First-principles data

Within MACE-MPA-0 (machine-learned potential), C_O (next to 1 Cu) in Sr2CuO3 [Immm, #71] (1 in 15) is found to have a substitution energy of 7.10 eV.
As_Nb in Nb3S4 [P6_3/m, #176] (1 in 12) was studied in PBEsol, where its substitution energy equals 3.73 eV.
Rh substituting for Ga in Ga2S2Te [I41md] (1 in 16) was studied in LDA (remark: doubtful: it includes the strain energy of another functional's geometry), where its substitution energy equals 2.09 eV.
Sc_Ca in Ca2LaIn9 [P4/mmm, #123] (1 in 4) was studied in r²SCAN, where its substitution energy equals 0.05 eV.
Within WC, Si substituting for Ga (site 3 of 3) in InGa5P6 [Pmm2] (1 in 10) (remark: doubtful: it includes the strain energy of another functional's geometry) is found to have a substitution energy of 1.14 eV.
Ni_Cd in α-CdP2 (1 in 8) was studied in r²SCAN, where its substitution energy equals 1.00 eV.
Cu_Zn in Ti3Zn2O [P4_132, #213] (1 in 8) was studied in LDA (remark: doubtful: it includes the strain energy of another functional's geometry), where its substitution energy equals 0.34 eV.
Ge_Zn in stannite-type Cu2ZnSnS4 (1 in 4) was studied in r²SCAN, where its substitution energy equals 2.53 eV.
Within PBEsol, Zn_Be in BeHgS2 [I-42d, #122] (1 in 8) is found to have a substitution energy of 0.61 eV.
Within r²SCAN, W_Mn in a sheet of MgMn2O8 (1 in 6) is found to have a substitution energy of -2.17 eV.
Within r²SCAN, Al substituting for Co (11-fold site) in CuCo2Ge2 [P2/c] (1 in 12) is found to have a substitution energy of 0.55 eV.
Within LDA, Pb_Sn in Cd2Sn2PSb3 [C2, #5] (1 in 8) (remark: doubtful: it includes the strain energy of another functional's geometry) is found to have a substitution energy of 0.40 eV.